Calculated properties

Q: What does rMS-RPBEl give for neutral Nb<sub>Ta</sub> (site 2 of 2) in Ta<sub>2</sub>NbWSi<sub>8</sub> (P2/m) (periodic cell with 24 atoms)?
A: The density of states within about 0.4 eV of the Fermi level is 0.263 states/eV per atom.

Task: estimate the r²SCAN+rVV10 result for neutral N<sub>i</sub> in Ti<sub>2</sub>NbCo<sub>2</sub>Al<sub>3</sub> (Pmm2) (periodic cell with 32 atoms) (remark: doubtful).
Answer: density of states within about 0.4 eV of the Fermi level 0.616 states/eV per atom, spin polarisation near the Fermi level 19.58 %, net spin moment of the cell 6.539 μB and largest spin moment on one atom 1.289 μB

Q: What does v2-sregTM give for As<sub>S</sub> (site 4 of 4) in Pt<sub>5</sub>S<sub>4</sub>Se<sub>3</sub>Te<sub>3</sub> (P1) (1 out of 8)?
A: The density of states within about 0.4 eV of the Fermi level is 0.233 states/eV per atom.

Q: What does WC give for neutral La<sub>i</sub> in Ba<sub>3</sub>LaFe<sub>2</sub>O<sub>9</sub> (P-3m1) (periodic cell with 30 atoms)?
A: The density of states within about 0.4 eV of the Fermi level is 0.242 states/eV per atom, the spin polarisation near the Fermi level is -69.01 %, the net spin moment of the cell is 13.01 μB and the largest spin moment on one atom is 3.635 μB.

Q: What does SCAN give for Br substituting for Te in NbMoSe2Te2 (P-6m2) (1 in 8) (remark: doubtful: the cells may differ in a second way, such as a distortion that only some of them made, so their differences needn't come from the stated change)?
A: The density of states within about 0.4 eV of the Fermi level is 0.351 states/eV per atom.

Q: What does SOGGA11 give for Nb<sub>4</sub>Ag<sub>3</sub> (P6/mmm)?
A: The density of states within about 0.4 eV of the Fermi level is 1.001 states/eV per atom.

Task: estimate the DFT (r2SCAN) result for V8Rh (I4/mmm).
Answer: density of states within about 0.4 eV of the Fermi level 1.115 states/eV per atom

Q: What does HSE06+D3(BJ) give for neutral W<sub>Ta</sub> (site 1 of 2) in Ta<sub>2</sub>WMoS<sub>8</sub> (P3m1) (periodic cell with 48 atoms)?
A: The density of states within about 0.4 eV of the Fermi level is 0.238 states/eV per atom.

Task: estimate the r²SCAN+SOC result for Ca<sub>5</sub>NbN<sub>4</sub>F<sub>2</sub> (Amm2).
Answer: density of states within about 0.4 eV of the Fermi level 0.196 states/eV per atom

Q: What does DFT-PBEsol give for Cd<sub>Ga</sub> in SrMgZnGa<sub>2</sub> (I-4m2) (1 out of 10)?
A: The density of states within about 0.4 eV of the Fermi level is 0.442 states/eV per atom.

Task: estimate the r²SCAN+rVV10+SOC result for neutral V<sub>Pd</sub> (11-fold site) in ScPd<sub>5</sub>S (P4/mmm) (periodic cell with 28 atoms).
Answer: density of states within about 0.4 eV of the Fermi level 0.398 states/eV per atom

Task: estimate the DFT (r2SCAN) result for Hf3ZrN2 (C2/m).
Answer: density of states within about 0.4 eV of the Fermi level 0.624 states/eV per atom